Simulation summary

At the rev-vdW-DF2 level, a bilayer of α-In2Se3-type In2Te3 (fourfold side up) on α-In2Se3-type In2Te3 (fourfold side down) midway between AbBcA BaCcB and AbBcA CbAaC stacking (stacking written from the bottom layer up, anion sites capitalized) (remark: not checked against measurements; a layer's own planes slip at some shifts, so it may keep its form only by symmetry; sensitive to the choice of valence shells) shows an interlayer spacing d (between the facing atomic planes) of 3.156 angstrom.
According to rev-vdW-DF2, a parallel bilayer of WSi2N4 in AbBcBbA BcCaCcB stacking (under a vertical pressure of 8 GPa, sites lettered from the bottom, anions in capitals) (remark: not checked against measurements) has an interlayer spacing d (between the facing atomic planes) of 2.578 angstrom, an electrostatic potential difference (vacuum above minus vacuum below) of 367.3 mV, an interlayer C-mode frequency (rigid-layer approximation) of 26.8 cm-1, an interlayer breathing frequency ωLB in the rigid-layer model of 52.4 cm-1 and a difference in mean electrostatic potential at the atomic sites (upper layer minus lower) of 358.4 mV.